Relaxed structures from a DFT study of interstitial Si near the interface of Si4O5N2 on Si(001)

They can include metastable forms and reference structures, such as a clean host or a free molecule. Learned potentials proposed many of the starting structures, and made any amorphous part.

A periodic cell (H6N22O54Si155, charge -1, net moment 1 μB), relaxed in r2SCAN:
237
Lattice="11.5491 0 0 0 11.5491 0 -0.5436 -0.5228 28.8671" pbc="T T T"
O 10.901 7.274 0.176
O 0.389 11.328 0.296
O 3.301 11.304 0.33
Si 10.295 11.406 0.499
Si 2.187 3.539 0.649
Si 9.289 3.831 0.584
O 5.15 6.001 0.595
Si 4.941 11.229 0.645
Si 4.565 7.508 0.66
Si 5.194 3.266 0.832
Si 9.456 7.428 1.015
Si 2.266 7.559 1.017
Si 1.839 11.328 1.12
Si 9.555 1.771 1.814
O 5.55 8.047 1.841
Si 5.466 5.213 2.044
Si 1.78 5.497 2.018
Si 9.543 9.563 1.958
Si 5.482 1.438 2.137
Si 1.829 1.806 2.224
Si 9.361 5.497 2.24
Si 5.526 9.636 2.297
Si 1.812 9.398 2.374
Si 7.58 1.696 3.264
Si 11.35 1.834 3.409
Si 11.396 5.526 3.423
Si 7.377 5.579 3.427
Si 7.611 9.627 3.391
Si 3.637 5.528 3.501
Si 11.333 9.427 3.507
Si 3.687 1.7 3.625
Si 3.678 9.536 3.741
Si 7.491 3.62 4.738
Si 7.493 7.582 4.703
Si 11.356 7.465 4.799
Si 11.363 11.42 4.774
Si 7.58 11.458 4.816
Si 3.692 3.657 4.915
Si 11.375 3.674 4.859
Si 3.69 7.478 4.867
Si 3.634 11.423 5.045
Si 9.411 7.489 6.118
Si 5.637 3.639 6.216
Si 1.742 3.651 6.239
Si 9.412 3.667 6.161
Si 1.731 7.497 6.18
Si 5.633 7.52 6.174
Si 5.652 11.399 6.211
Si 9.48 11.41 6.181
Si 1.663 11.404 6.25
Si 5.647 5.595 7.549
Si 9.421 5.596 7.535
Si 1.71 9.438 7.524
Si 5.612 9.448 7.526
Si 9.458 9.434 7.476
Si 1.722 1.747 7.614
Si 5.623 1.733 7.591
Si 9.457 1.756 7.561
Si 1.744 5.596 7.58
Si 3.679 1.716 8.922
Si 7.542 1.718 8.931
Si 3.7 5.6 8.916
Si 7.536 5.595 8.942
Si 11.353 5.598 8.926
Si 7.549 9.434 8.851
Si 11.357 9.44 8.886
Si 3.652 9.456 8.855
Si 11.361 1.744 8.958
Si 3.693 3.642 10.26
Si 7.533 3.643 10.264
Si -0.174 3.662 10.295
Si -0.174 7.554 10.271
Si 3.666 7.567 10.251
Si 7.534 7.56 10.255
Si -0.176 11.338 10.292
Si 3.665 11.332 10.273
Si 7.544 11.312 10.256
Si 1.776 3.626 11.629
Si 5.615 3.643 11.618
Si 9.439 3.623 11.62
Si 1.753 7.519 11.648
Si 5.597 7.623 11.596
Si 9.452 7.588 11.614
Si 5.61 11.296 11.599
Si 9.446 11.331 11.648
Si 1.759 11.316 11.667
Si 9.469 5.611 12.833
Si 5.556 5.662 12.832
Si 5.646 1.655 12.923
Si 1.757 1.697 13.017
Si 9.428 1.696 13.006
Si 1.768 5.549 12.966
Si 1.795 9.416 13.089
Si 5.616 9.478 13.113
Si 9.451 9.461 13.085
Si 7.516 5.742 14.054
Si -0.213 5.431 14.238
Si 3.76 1.63 14.276
Si 3.718 5.613 14.299
Si -0.202 1.615 14.361
Si 7.498 1.701 14.374
Si -0.157 9.361 14.43
Si 3.708 9.386 14.539
Si 7.553 9.587 14.528
Si 7.275 3.826 15.301
Si 3.761 3.579 15.533
Si -0.131 7.314 15.595
Si 7.495 7.511 15.612
Si 11.16 3.519 15.69
Si -0.165 -0.266 15.818
Si 3.73 -0.155 15.819
Si 3.664 7.402 15.887
Si 7.62 -0.03 16.066
Si 1.718 4.387 16.108
Si 9.023 3.836 16.742
Si 5.527 4.422 16.834
Si 9.456 7.059 16.783
Si 5.718 6.756 16.941
H 1.745 1.712 17.035
Si 1.752 0.211 17.052
Si 1.625 7.072 17.163
Si 5.568 -0.041 17.331
N 9.28 5.393 17.423
Si 9.696 -0.041 17.481
O 8.31 2.726 17.796
Si 2.812 5.222 18.011
O 1.243 8.347 18.181
O 5.333 10.118 18.239
O 6.04 3.934 18.36
N 9.752 7.607 18.434
O 10.278 1.111 18.543
N 5.646 1.337 18.468
O 6.281 6.947 18.487
O 9.472 10.228 18.46
Si 6.904 2.586 18.616
O 2.166 3.848 18.779
Si 9.682 5.974 18.957
Si 1.842 0.028 19.412
Si 9.38 8.932 19.423
O 11.102 5.405 19.499
O 3.368 8.719 19.63
Si 4.404 9.968 19.587
N 3.559 -0.062 19.659
Si 1.74 8.525 19.706
Si 4.555 1.339 19.854
Si 7.116 7.048 19.87
Si 10.877 1.386 20.044
N 1.056 1.574 20.001
N 7.789 8.65 20.017
O 7.419 2.309 20.122
N 8.459 5.905 20.135
Si 1.965 3.102 20.189
N 1.183 10.124 20.179
O 1.273 7.18 20.603
N 3.506 2.517 20.721
O 7.587 -0.32 20.815
Si 0.42 5.747 20.83
O 10.353 9.093 20.77
O 5.408 9.718 20.833
O 10.146 2.576 20.882
H 6.122 6.838 20.926
O 10.577 0.089 20.964
O 1.318 4.366 21.117
Si 7.015 9.734 21.071
Si 7.084 1.168 21.244
Si -0.152 10.278 21.233
N 5.411 1.139 21.391
Si 8.994 5.652 21.738
N 10.722 5.916 22.044
H 2.999 0.431 22.17
Si 3.931 1.561 22.151
Si 9.271 2.688 22.265
O 8.625 4.165 22.267
O 8.038 1.642 22.461
O 8.07 6.683 22.579
O 7.312 9.267 22.613
O 0.432 10.412 22.754
Si 7.213 7.817 23.328
O 5.623 7.435 23.382
O 10.207 2.438 23.555
O 3.971 2.024 23.715
H 1.3 4.814 23.699
Si 10.943 6.175 23.73
O 10.779 7.756 24.097
Si 0.972 10.905 24.222
H 7.063 4.391 24.33
N 0.845 5.471 24.32
O 2.489 -0.072 24.413
O 3.211 8.092 24.358
O 9.643 5.537 24.482
O 0.054 0.577 24.736
Si 4.693 7.511 24.702
N 7.821 7.747 24.933
Si 3.567 1.019 24.963
Si 10.46 1.685 24.958
N 7.099 4.948 25.173
N 0.864 9.486 25.169
Si 8.372 6.085 25.327
O 4.588 6.021 25.38
Si 10.89 8.759 25.368
O 9.777 9.925 25.442
O 4.888 0.232 25.465
O 9.167 0.931 25.585
Si 2.185 8.504 25.569
N 5.367 8.61 25.841
O 10.926 2.816 26
Si 1.34 5.549 25.971
N 7.26 10.544 26.04
Si 7.049 8.823 26.051
O 3.015 1.937 26.175
Si 5.723 5.138 26.17
O 1.804 7.075 26.239
Si 8.883 11.026 26.243
O 2.47 4.467 26.399
Si 5.922 -0.1 26.683
O 10.859 7.921 26.747
O 2.954 9.379 26.678
N 5.089 3.665 26.799
Si 3.393 3.285 27.028
N -0.002 5.262 27.018
N 8.857 6.148 26.954
Si 4.447 9.088 27.194
O 6.478 1.286 27.315
Si -0.408 3.627 27.367
O 6.282 6.025 27.422
Si 10.445 6.508 27.437
O 7.444 8.372 27.569
O 9.221 11.031 27.834
Si 6.075 2.746 27.933
N 5.103 10.515 27.91
Si 7.614 6.784 27.96
O 0.728 2.824 28.18
O 4.361 7.865 28.228
O 9.91 3.622 28.381
O 7.442 3.43 28.461
H 1.205 7.283 28.529
N 3.188 2.982 28.741

A periodic cell (H6N22O54Si155, charge -2), relaxed in r2SCAN:
237
Lattice="11.5491 0 0 0 11.5491 0 -0.5436 -0.5228 28.8671" pbc="T T T"
O 10.898 7.266 0.146
O 3.297 11.34 0.291
O 0.404 11.363 0.252
Si 10.311 11.422 0.497
Si 9.287 3.831 0.558
O 5.15 6.02 0.591
Si 4.931 11.241 0.647
Si 2.199 3.581 0.69
Si 4.555 7.522 0.654
Si 5.2 3.291 0.847
Si 9.457 7.443 0.999
Si 2.258 7.596 1.005
Si 1.842 11.37 1.097
Si 9.544 1.788 1.792
O 5.537 8.08 1.824
Si 9.539 9.589 1.934
Si 5.469 5.244 2.048
Si 1.77 5.545 2.022
Si 5.475 1.455 2.13
Si 1.824 1.84 2.224
Si 9.361 5.511 2.212
Si 5.512 9.665 2.294
Si 1.803 9.443 2.354
Si 7.571 1.756 3.233
Si 11.336 1.888 3.386
Si 7.38 5.633 3.406
Si 11.38 5.588 3.413
Si 7.606 9.677 3.362
Si 3.63 5.586 3.492
Si 11.323 9.482 3.49
Si 3.683 1.759 3.614
Si 3.662 9.589 3.728
Si 7.461 3.681 4.722
Si 7.481 7.644 4.686
Si 11.342 -0.066 4.753
Si 7.566 -0.029 4.782
Si 11.349 3.735 4.84
Si 11.327 7.532 4.795
Si 3.666 3.721 4.905
Si 3.663 7.54 4.86
Si 3.614 -0.065 5.024
Si 9.382 3.753 6.139
Si 5.611 7.606 6.15
Si 9.383 7.583 6.115
Si 1.641 -0.064 6.225
Si 5.633 -0.064 6.176
Si 9.455 -0.053 6.156
Si 1.712 3.736 6.221
Si 5.611 3.735 6.2
Si 1.702 7.582 6.169
Si 9.417 1.846 7.534
Si 5.602 5.69 7.522
Si 9.386 5.686 7.509
Si 1.674 9.53 7.502
Si 5.572 9.544 7.487
Si 9.414 9.54 7.46
Si 1.686 1.833 7.586
Si 5.582 1.822 7.553
Si 1.702 5.684 7.556
Si 3.619 9.57 8.825
Si 7.494 9.582 8.82
Si 3.643 1.822 8.891
Si 7.492 1.829 8.895
Si 11.32 1.845 8.927
Si 3.659 5.716 8.893
Si 7.492 5.718 8.91
Si 11.312 5.708 8.902
Si 11.317 9.561 8.862
Si 3.619 -0.102 10.249
Si 3.648 3.753 10.226
Si 7.469 3.758 10.216
Si 3.619 7.689 10.222
Si 7.473 7.709 10.199
Si 11.324 7.677 10.24
Si 7.459 -0.099 10.253
Si 11.316 -0.091 10.28
Si 11.328 3.771 10.259
Si 9.382 7.77 11.549
Si 1.715 -0.093 11.633
Si 5.526 -0.083 11.62
Si 9.372 -0.079 11.615
Si 9.374 3.738 11.56
Si 1.729 3.755 11.585
Si 5.564 3.778 11.586
Si 1.708 7.686 11.604
Si 5.552 7.801 11.552
Si 5.538 5.827 12.746
Si 9.361 5.767 12.697
Si 1.724 5.711 12.881
Si 1.704 1.837 12.982
Si 5.53 1.835 12.961
Si 9.344 1.828 12.971
Si 1.743 9.572 13.061
Si 5.55 9.636 13.115
Si 9.371 9.618 13.063
Si 11.219 5.658 14.039
Si 7.466 5.867 14.014
Si 3.711 5.836 14.181
Si -0.266 1.776 14.295
Si 7.425 1.791 14.371
Si 3.636 1.908 14.353
Si -0.218 9.596 14.39
Si 3.632 9.621 14.546
Si 7.49 9.701 14.535
Si 7.228 3.939 15.248
Si 11.076 3.778 15.441
Si -0.222 7.509 15.445
Si 3.614 3.942 15.542
Si 7.482 7.606 15.6
Si -0.232 -0.048 15.833
Si 3.713 7.583 15.817
Si 3.63 0.094 15.858
Si 7.559 0.048 16.079
Si 1.537 4.629 16.382
Si 8.994 3.897 16.669
Si 5.547 4.488 16.79
Si 1.623 7.011 16.769
Si 9.457 7.109 16.759
Si 5.731 6.83 16.933
Si 1.654 0.511 17.105
Si 5.504 0.036 17.328
N 9.288 5.435 17.379
Si 9.636 -0.006 17.524
Si 1.365 2.847 17.707
O 8.277 2.784 17.745
O 1.358 7.793 18.2
O 5.298 10.14 18.168
H 0.025 2.934 18.349
O 6.008 3.953 18.324
N 9.813 7.601 18.411
O 9.504 10.185 18.423
N 5.615 1.354 18.534
O 6.256 6.977 18.5
Si 6.886 2.611 18.608
O 10.184 1.053 18.69
O 2.499 3.171 18.873
Si 9.722 5.97 18.919
Si 1.842 -0.078 19.423
Si 9.416 8.902 19.403
O 11.135 5.38 19.464
O 3.406 8.642 19.548
Si 4.419 9.918 19.536
N 3.555 -0.133 19.695
Si 1.797 8.325 19.653
Si 4.558 1.272 19.949
Si 7.144 7.03 19.854
N 7.825 8.623 19.986
N 1.169 9.938 20.041
O 7.453 2.306 20.099
N 8.492 5.886 20.095
Si 10.867 1.255 20.162
N 1.053 1.355 20.217
Si 2.024 2.846 20.385
O 7.655 -0.356 20.744
O 1.364 7.042 20.654
Si 0.451 5.642 20.812
O 10.381 8.967 20.765
O 5.448 9.67 20.761
H 6.167 6.801 20.921
O 10.56 -0.078 21.025
N 3.529 2.336 20.987
O 10.202 2.489 20.98
O 1.339 4.236 21.028
Si 7.051 9.713 21.026
Si 7.161 1.128 21.202
Si -0.098 10.134 21.201
N 5.509 1.038 21.42
Si 9.007 5.622 21.707
N 10.746 5.83 22.021
O 8.601 4.14 22.224
Si 4.075 1.358 22.303
Si 9.273 2.678 22.307
H 3.323 0.104 22.35
O 8.078 1.589 22.45
O 8.097 6.675 22.54
O 7.324 9.25 22.573
O 0.597 10.292 22.677
Si 7.227 7.801 23.299
O 5.635 7.425 23.36
O 10.161 2.512 23.634
H 1.277 4.743 23.716
Si 10.949 6.139 23.707
O 4.032 1.941 23.814
O 10.784 7.729 24.048
Si 0.985 10.848 24.178
H 7.047 4.382 24.302
N 0.851 5.447 24.305
O 3.218 8.077 24.342
O 2.459 -0.083 24.482
O 9.638 5.517 24.453
O -0.008 0.51 24.558
Si 4.702 7.498 24.685
N 7.83 7.732 24.904
Si 10.478 1.651 24.958
Si 3.563 0.963 25.055
N 7.093 4.933 25.148
N 0.859 9.45 25.148
Si 8.37 6.064 25.308
Si 10.885 8.722 25.336
O 4.592 6.005 25.353
O 9.778 9.893 25.424
O 4.876 0.153 25.516
O 9.193 0.906 25.6
Si 2.19 8.479 25.558
N 5.374 8.597 25.823
O 11.049 2.713 26.015
Si 1.342 5.523 25.962
Si 7.055 8.807 26.028
N 7.27 10.529 26.032
O 3.016 1.898 26.247
Si 5.72 5.121 26.156
O 1.812 7.048 26.221
Si 8.896 10.996 26.244
O 2.469 4.435 26.372
Si 5.942 -0.128 26.715
O 10.861 7.871 26.7
O 2.961 9.365 26.657
N 5.087 3.652 26.788
N 8.852 6.122 26.932
N -0.006 5.226 26.993
Si 3.395 3.28 27.053
Si 4.454 9.075 27.185
O 6.479 1.276 27.318
Si -0.385 3.587 27.365
O 6.283 6.018 27.395
Si 10.441 6.473 27.417
O 7.457 8.354 27.538
O 9.226 11.003 27.828
Si 6.069 2.74 27.938
Si 7.616 6.768 27.946
N 5.119 10.484 27.924
O 0.742 2.839 28.223
O 4.359 7.84 28.197
O 9.882 3.575 28.305
O 7.434 3.445 28.439
H 1.195 7.319 28.516
N 3.193 3.024 28.761

A periodic cell (H6N22O54Si155, charge -2), relaxed in r2SCAN:
237
Lattice="11.5491 0 0 0 11.5491 0 -0.5436 -0.5228 28.8671" pbc="T T T"
O 10.893 7.296 0.158
O 3.289 11.342 0.3
O 0.388 11.363 0.265
Si 10.294 11.434 0.481
Si 9.281 3.85 0.582
O 5.135 6.03 0.59
Si 4.926 11.248 0.641
Si 2.187 3.573 0.652
Si 4.546 7.534 0.655
Si 5.199 3.297 0.838
Si 9.448 7.456 1.005
Si 2.247 7.607 1.004
Si 1.831 11.37 1.102
Si 9.536 1.797 1.798
O 5.522 8.084 1.836
Si 9.524 9.601 1.938
Si 5.452 5.252 2.045
Si 1.757 5.544 2
Si 5.467 1.463 2.13
Si 1.808 1.847 2.212
Si 9.341 5.53 2.23
Si 5.5 9.672 2.297
Si 1.793 9.446 2.365
Si 7.561 1.749 3.248
Si 11.326 1.885 3.392
Si 7.358 5.64 3.417
Si 11.373 5.587 3.41
Si 7.592 9.681 3.375
Si 3.609 5.587 3.486
Si 11.309 9.486 3.495
Si 3.666 1.758 3.606
Si 3.652 9.593 3.739
Si 7.455 3.681 4.723
Si 7.466 7.645 4.699
Si 11.328 -0.069 4.768
Si 7.553 -0.032 4.802
Si 11.343 3.734 4.838
Si 11.318 7.528 4.794
Si 3.652 3.718 4.893
Si 3.654 7.537 4.863
Si 3.602 -0.059 5.032
Si 9.379 3.743 6.139
Si 9.376 7.566 6.122
Si 1.63 -0.068 6.239
Si 5.619 -0.067 6.193
Si 9.443 -0.065 6.178
Si 1.704 3.725 6.221
Si 5.594 3.723 6.19
Si 1.693 7.571 6.174
Si 5.599 7.594 6.165
Si 9.413 1.845 7.545
Si 5.596 5.667 7.533
Si 9.38 5.666 7.524
Si 1.665 9.52 7.511
Si 5.559 9.537 7.502
Si 9.404 9.517 7.479
Si 1.68 1.831 7.598
Si 5.575 1.826 7.564
Si 1.699 5.668 7.566
Si 3.605 9.548 8.842
Si 7.477 9.545 8.841
Si 3.637 1.813 8.904
Si 7.486 1.847 8.904
Si 11.317 1.841 8.942
Si 3.651 5.687 8.908
Si 7.485 5.671 8.923
Si 11.31 5.68 8.917
Si 11.312 9.541 8.878
Si 7.478 -0.092 10.22
Si 7.439 7.646 10.206
Si 11.318 7.647 10.247
Si 3.598 7.659 10.235
Si 3.613 -0.115 10.253
Si 11.324 -0.101 10.285
Si 3.643 3.734 10.256
Si 7.472 3.744 10.288
Si 11.33 3.753 10.294
Si 9.357 7.719 11.524
Si 5.556 -0.116 11.573
Si 9.374 -0.058 11.607
Si 1.732 3.728 11.627
Si 9.397 3.733 11.63
Si 5.543 3.752 11.645
Si 1.693 7.629 11.629
Si 5.524 7.682 11.578
Si 1.719 -0.115 11.658
Si 9.385 5.774 12.766
Si 1.67 5.665 12.946
Si 5.4 5.758 12.893
Si 1.736 1.811 13.027
Si 5.555 1.761 12.957
Si 9.412 1.813 13.038
Si 5.605 9.58 13.018
Si 9.332 9.595 12.968
Si 1.731 9.532 13.06
Si 7.429 5.854 14.009
Si 11.232 5.638 14.18
Si 11.234 9.536 14.289
Si -0.193 1.79 14.402
Si 3.688 1.793 14.374
Si 7.443 1.777 14.369
Si 3.515 5.724 14.413
Si 3.736 9.531 14.424
Si 7.5 9.664 14.488
Si 7.228 3.93 15.24
Si -0.146 7.554 15.537
Si 11.076 3.77 15.61
Si 7.493 7.592 15.596
Si 3.678 3.734 15.687
Si -0.198 -0.169 15.77
Si 3.68 -0.086 15.812
Si 3.694 7.62 15.862
Si 7.582 0.02 16.046
Si 8.962 3.907 16.674
Si 5.594 4.486 16.809
Si 0.907 5.259 16.75
Si 9.475 7.123 16.76
Si 1.668 8.387 16.818
Si 5.73 6.839 16.944
Si 1.728 10.834 17
H 1.423 2.004 17.097
Si 2.007 3.375 17.234
Si 5.536 -0.027 17.318
N 9.193 5.461 17.393
Si 9.681 -0.024 17.453
O 8.27 2.764 17.728
O 5.349 10.097 18.201
O 6.035 3.952 18.346
O 1.325 7.867 18.348
N 9.791 7.621 18.423
O 9.52 10.23 18.442
O 10.234 1.126 18.534
N 5.637 1.332 18.489
O 6.245 6.988 18.514
Si 6.894 2.594 18.595
O 2.676 3.353 18.748
Si 9.682 5.989 18.92
Si 1.863 -0.141 19.343
Si 9.412 8.934 19.408
O 11.081 5.383 19.483
N 3.575 -0.135 19.642
O 3.434 8.634 19.64
Si 4.444 9.911 19.561
Si 1.82 8.347 19.794
Si 4.572 1.267 19.894
N 1.092 1.418 19.915
Si 7.135 7.053 19.865
Si 10.911 1.313 20.007
N 7.822 8.643 19.991
O 7.459 2.294 20.086
N 8.472 5.905 20.116
Si 2.069 2.895 20.17
N 1.231 9.962 20.196
O 1.37 7.031 20.73
O 7.664 -0.352 20.77
Si 0.449 5.632 20.797
O 10.364 9.039 20.78
O 5.456 9.698 20.808
O 10.619 0.004 20.907
N 3.521 2.344 20.877
O 10.24 2.514 20.885
O 1.346 4.223 20.907
H 6.162 6.847 20.941
Si 7.06 9.721 21.048
Si 7.158 1.135 21.201
Si -0.113 10.201 21.225
N 5.498 1.057 21.395
Si 9.017 5.615 21.708
N 10.759 5.819 22.03
Si 4.034 1.39 22.229
Si 9.33 2.659 22.239
O 8.646 4.12 22.212
H 3.25 0.154 22.28
O 8.115 1.594 22.42
O 8.106 6.648 22.574
O 7.349 9.242 22.59
O 0.455 10.406 22.748
Si 7.24 7.793 23.306
O 5.644 7.426 23.367
O 10.24 2.449 23.555
H 1.327 4.786 23.72
Si 10.959 6.138 23.71
O 4.011 1.953 23.754
O 10.791 7.729 24.053
Si 0.969 10.89 24.227
H 7.065 4.378 24.316
N 0.86 5.452 24.32
O 3.222 8.081 24.344
O 2.475 -0.086 24.459
O 9.657 5.516 24.474
O 0.048 0.561 24.735
Si 4.707 7.503 24.686
N 7.837 7.732 24.916
Si 3.569 0.984 25.01
Si 10.463 1.68 24.955
N 7.106 4.935 25.158
N 0.863 9.46 25.154
Si 8.383 6.067 25.315
Si 10.887 8.733 25.33
O 4.599 6.011 25.357
O 9.781 9.909 25.41
O 4.886 0.188 25.495
O 9.159 0.918 25.548
Si 2.195 8.493 25.557
N 5.377 8.602 25.826
O 10.911 2.801 26.013
Si 1.348 5.542 25.974
Si 7.059 8.812 26.03
N 7.267 10.535 26.029
O 3.022 1.923 26.203
Si 5.729 5.128 26.157
O 1.818 7.068 26.233
Si 8.892 11.015 26.218
O 2.478 4.458 26.386
Si 5.938 -0.115 26.701
O 10.852 7.898 26.706
O 2.965 9.38 26.655
N 5.094 3.659 26.788
N 8.857 6.13 26.944
Si 3.4 3.286 27.036
N 0.003 5.258 27.014
Si 4.455 9.085 27.182
O 6.48 1.281 27.32
Si -0.405 3.625 27.372
O 6.284 6.023 27.404
Si 10.442 6.5 27.427
O 7.456 8.364 27.545
O 9.232 11.04 27.805
Si 6.079 2.748 27.933
Si 7.616 6.778 27.948
N 5.113 10.502 27.917
O 0.745 2.834 28.168
O 4.361 7.859 28.206
O 7.455 3.44 28.426
O 9.922 3.637 28.395
H 1.189 7.346 28.518
N 3.193 3.012 28.746

A periodic cell (H6N22O54Si155, charge -2), relaxed in r2SCAN:
237
Lattice="11.5491 0 0 0 11.5491 0 -0.5436 -0.5228 28.8671" pbc="T T T"
O 10.907 7.273 0.138
O 0.407 11.355 0.249
O 3.298 11.33 0.286
Si 10.313 11.42 0.482
Si 9.293 3.829 0.567
O 5.149 6.016 0.589
Si 4.556 7.519 0.65
Si 4.932 11.234 0.64
Si 2.204 3.572 0.679
Si 5.206 3.285 0.845
Si 9.466 7.44 0.993
Si 2.259 7.594 1.003
Si 1.844 11.362 1.095
Si 9.544 1.78 1.792
O 5.536 8.077 1.822
Si 9.537 9.586 1.93
Si 5.466 5.241 2.047
Si 1.77 5.539 2.015
Si 5.472 1.447 2.129
Si 1.823 1.833 2.22
Si 9.359 5.513 2.216
Si 5.51 9.661 2.293
Si 1.802 9.438 2.357
Si 7.568 1.748 3.235
Si 11.335 1.878 3.388
Si 7.375 5.633 3.408
Si 11.38 5.586 3.412
Si 7.604 9.672 3.364
Si 3.626 5.583 3.493
Si 11.318 9.478 3.491
Si 3.68 1.75 3.617
Si 3.66 9.584 3.732
Si 7.454 3.678 4.72
Si 7.475 7.641 4.693
Si 11.335 -0.074 4.762
Si 7.559 -0.036 4.789
Si 11.342 3.731 4.837
Si 11.319 7.527 4.8
Si 3.657 3.715 4.902
Si 3.657 7.537 4.869
Si 3.609 -0.074 5.035
Si 9.374 3.749 6.135
Si 9.376 7.579 6.125
Si 1.632 -0.073 6.238
Si 5.628 -0.071 6.192
Si 9.446 -0.058 6.167
Si 1.702 3.731 6.221
Si 5.601 3.732 6.196
Si 1.693 7.579 6.179
Si 5.605 7.605 6.164
Si 9.405 1.849 7.537
Si 5.59 5.681 7.528
Si 9.375 5.677 7.515
Si 1.659 9.521 7.522
Si 5.57 9.539 7.516
Si 9.399 9.534 7.476
Si 1.672 1.832 7.591
Si 5.569 1.826 7.558
Si 1.689 5.676 7.561
Si 3.606 9.565 8.845
Si 3.629 1.826 8.895
Si 7.48 1.841 8.896
Si 11.305 1.849 8.934
Si 3.645 5.707 8.898
Si 7.479 5.702 8.916
Si 11.3 5.698 8.909
Si 7.492 9.574 8.861
Si 11.297 9.556 8.884
Si 3.628 3.751 10.241
Si 7.456 3.754 10.243
Si 3.604 7.673 10.233
Si 7.467 7.673 10.224
Si 3.602 -0.093 10.256
Si 7.447 -0.072 10.262
Si 11.293 -0.083 10.289
Si 11.314 3.769 10.28
Si 11.297 7.661 10.255
Si 1.694 -0.083 11.638
Si 5.51 -0.056 11.624
Si 9.354 -0.043 11.636
Si 9.364 3.732 11.592
Si 1.714 3.757 11.613
Si 5.54 3.776 11.606
Si 1.683 7.669 11.609
Si 9.37 7.71 11.594
Si 5.537 7.768 11.567
Si 9.357 5.715 12.803
Si 5.496 5.806 12.795
Si 1.69 5.71 12.916
Si 1.68 1.838 13.011
Si 5.501 1.849 12.997
Si 9.349 1.853 13.037
Si 1.729 9.571 13.038
Si 9.325 9.617 13.018
Si 5.559 9.639 13.072
Si 7.417 5.827 14.074
Si 11.234 5.597 14.163
Si 3.655 5.854 14.237
Si 11.278 9.595 14.301
Si -0.248 1.793 14.389
Si 7.401 1.82 14.399
Si 3.597 1.897 14.4
Si 3.658 9.615 14.476
Si 7.473 9.711 14.518
Si 7.119 3.928 15.355
Si 11.245 7.566 15.405
Si 3.454 3.956 15.578
Si 7.432 7.624 15.597
Si 11.115 3.734 15.688
Si -0.241 -0.135 15.795
Si 3.689 0.024 15.828
Si 3.696 7.645 15.807
Si 7.573 0.06 16.066
Si 1.466 4.832 16.573
Si 8.95 3.921 16.703
Si 1.567 7.182 16.681
Si 9.404 7.158 16.751
Si 1.693 0.255 17.032
Si 5.442 4.545 16.979
Si 5.69 6.876 16.958
H 1.587 1.744 17.094
Si 5.544 0.041 17.331
N 9.238 5.485 17.366
Si 9.657 0.01 17.492
O 8.312 2.783 17.784
Si 3.176 4.604 18.106
O 1.331 7.913 18.148
O 5.349 10.152 18.183
O 6.109 3.999 18.444
N 9.787 7.65 18.4
N 5.639 1.379 18.523
O 6.251 7.044 18.509
O 9.481 10.255 18.462
O 10.262 1.127 18.584
Si 6.927 2.612 18.645
O 2.699 3.15 18.754
Si 9.698 6.015 18.898
Si 1.867 -0.083 19.365
O 11.11 5.402 19.413
Si 9.404 8.945 19.41
O 3.418 8.658 19.515
Si 4.438 9.928 19.531
Si 1.804 8.358 19.616
N 3.577 -0.12 19.667
Si 4.577 1.284 19.934
Si 7.139 7.053 19.864
N 1.081 1.414 20.04
N 7.826 8.64 20.01
N 1.196 9.964 20.048
Si 10.903 1.301 20.076
O 7.497 2.272 20.121
N 8.489 5.908 20.089
Si 2.067 2.855 20.222
O 1.362 7.058 20.587
Si 0.459 5.655 20.74
O 7.66 -0.362 20.797
O 1.375 4.253 20.847
O 10.385 9.013 20.761
O 5.441 9.677 20.778
O 10.612 -0.025 20.949
N 3.525 2.341 20.945
O 10.233 2.508 20.934
H 6.166 6.812 20.93
Si 7.042 9.713 21.056
Si 7.17 1.124 21.238
Si -0.082 10.173 21.182
N 5.51 1.057 21.423
Si 9.028 5.623 21.688
N 10.779 5.819 21.988
O 8.635 4.136 22.202
H 3.291 0.124 22.316
Si 4.053 1.374 22.278
Si 9.313 2.674 22.277
O 8.111 1.595 22.464
O 8.123 6.672 22.536
O 7.314 9.24 22.598
O 0.575 10.341 22.672
Si 7.239 7.781 23.302
O 5.65 7.39 23.36
O 10.218 2.496 23.595
H 1.296 4.727 23.715
Si 10.971 6.129 23.683
O 4.022 1.943 23.795
O 10.803 7.719 24.024
Si 0.996 10.854 24.179
H 7.063 4.364 24.301
N 0.868 5.436 24.295
O 3.233 8.06 24.331
O 9.658 5.511 24.434
O 2.481 -0.097 24.47
O 0.025 0.519 24.603
Si 4.715 7.479 24.683
Si 10.486 1.654 24.946
N 7.845 7.716 24.904
Si 3.576 0.961 25.041
N 7.111 4.919 25.144
N 0.872 9.44 25.126
Si 8.391 6.049 25.3
Si 10.896 8.714 25.312
O 4.605 5.989 25.355
O 9.791 9.888 25.402
O 4.895 0.16 25.501
Si 2.203 8.471 25.542
O 9.191 0.898 25.559
N 5.386 8.583 25.816
O 11.008 2.729 26.015
Si 1.354 5.516 25.955
Si 7.067 8.796 26.023
N 7.281 10.518 26.025
O 3.027 1.891 26.236
Si 5.737 5.106 26.154
O 1.822 7.042 26.21
Si 8.906 10.992 26.222
O 2.481 4.428 26.365
O 2.971 9.357 26.642
Si 5.952 -0.136 26.707
O 10.868 7.866 26.679
N 5.1 3.639 26.785
N 8.868 6.109 26.925
Si 3.406 3.271 27.046
N 0.008 5.226 26.991
Si 4.462 9.066 27.176
O 6.491 1.263 27.319
Si -0.383 3.591 27.367
O 6.298 6.004 27.394
Si 10.454 6.472 27.41
O 7.47 8.343 27.533
O 9.245 11.01 27.805
Si 6.081 2.728 27.938
Si 7.631 6.757 27.939
N 5.123 10.478 27.914
O 0.753 2.829 28.203
O 4.365 7.833 28.19
O 9.905 3.593 28.337
O 7.451 3.431 28.43
H 1.201 7.322 28.513
N 3.201 3.015 28.755
